First-principles data

Within HSE06 hybrid DFT, the neutral yttrium vacancy (16-fold site) in Cu7Y3Zn2 (C2/m) (36-atom supercell, referenced to the pure elements) (remark: doubtful: it includes the strain energy of another functional's geometry) is found to have a ΔEf of 1.21 eV. The neutral manganese vacancy in Br7Mn2Rb3 (I4/mmm) (24-atom supercell, referenced to the pure elements) was studied in DFT (PBEsol) (remark: not the ground state), where its ΔEf equals 0.90 eV. Within vdW-DF2, the neutral platinum vacancy (6-fold site) in CaPdPt8Sr2 (C2/m) (36-atom supercell, referenced to the pure elements) (remark: doubtful: it includes the strain energy of another functional's geometry) is found to have a ΔEf of -0.47 eV. Within SevenNet-l3i5 (machine-learned potential), a neutral copper interstitial in AgF3 (Im-3) (fluorine-rich, 32 atoms/cell) is found to have a ΔEf of -2.91 eV. A neutral arsenic-on-phosphorus antisite in AsHf2P (P6_3/mmc) (32-atom supercell, referenced to the pure elements) was studied in rVV10 (remark: doubtful: it includes the strain energy of another functional's geometry), where its ΔEf equals 1.08 eV. Within DFT (PBEsol), a neutral carbon-on-nitrogen antisite in C4HgN4Rb2 (I4_1/amd) (44-atom supercell, referenced to the pure elements) is found to have a ΔEf of 5.16 eV. Neutral interstitial oxygen in Na2O2Zn (P2_1/c) (40-atom supercell, referenced to the pure elements) was studied in MS0 (remark: doubtful: it includes the strain energy of another functional's geometry), where its ΔEf equals 0.06 eV. Within r2SCAN meta-GGA, a neutral P vacancy (6-fold site) in CaRu6P4 (P-6m2) (33-atom cell, from the pure elements) is found to have a ΔEf of 4.72 eV. Within optB86b-vdW, the neutral indium vacancy (4-fold site) in In4O8Sn (C2/m) (26-atom supercell, referenced to the pure elements) (remark: doubtful: it includes the strain energy of another functional's geometry) is found to have a ΔEf of 8.87 eV. Within DFT (PBEsol), the neutral lanthanum vacancy in CuLaO3 (P2_1/c) (40-atom supercell, referenced to the pure elements) is found to have a ΔEf of 12.04 eV. The neutral titanium vacancy (site 1 of 3) in Ga2SnTi5 (Fmmm) (32-atom supercell, referenced to the pure elements) was studied in MACE-MPA-0 (machine-learned potential), where its ΔEf equals 1.82 eV. Within r2SCAN meta-GGA, a neutral Ag vacancy (site 4 of 5) in Mg3Ag12Al (P4/mmm) (32-atom cell, from the pure elements) is found to have a ΔEf of 0.78 eV.